Computed values

BaPd2Al2 [I4/mmm] / r²SCAN / share of sunlight that a flat surface absorbs 29 % / plasmonic quality −ε1/ε2 at 633 nm 1.27 / reflectance at 633 nm 75 % / transmittance of daylight through a film 10 nm thick 39 % / contrast of the reflectance between polarisations at 633 nm 1 points / ratio of the second-greatest to the greatest of the three principal plasma energies 1
rhombohedral Rh3Se8 [R-3] / r²SCAN / share of sunlight that a flat surface absorbs 56 % / transmittance of daylight through a film 200 nm thick 0.0 % / reflectance at 633 nm 45 % / plasmonic quality −ε1/ε2 at 633 nm 0.00 / contrast of the reflectance between polarisations at 633 nm 13 points
LiTiPd2 [P4/mmm] / r²SCAN / share of sunlight that a flat surface absorbs 44 % / plasmonic quality −ε1/ε2 at 350 nm 0.00 / reflectance at 350 nm 46 % / transmittance of daylight through a film 10 nm thick 29 % / contrast of the reflectance between polarisations at 350 nm 7 points / ratio of the second-greatest to the greatest of the three principal plasma energies 1
Sr3CaPt [Pm-3m] / r²SCAN / share of sunlight that a flat surface absorbs 38 % / plasmonic quality −ε1/ε2 at 633 nm 1.41 / reflectance at 633 nm 70 % / transmittance of daylight through a film 10 nm thick 63 % / contrast of the reflectance between polarisations at 633 nm 0 points / ratio of the second-greatest to the greatest of the three principal plasma energies 1